Calculated properties

a non-defective Hf–O bond near the amorphous HfO₂/1L-MoS₂ interface (2.1 Å into the amorphous HfO2 from interface 1, total charge 0, reaction: Hf-O + HF → Hf-F + H-O) was studied in HISS (remark: one path at one site in one model; not checked against measurements), where its energy change from the isolated neutral site and gaseous HF to the final state equals -0.92 eV.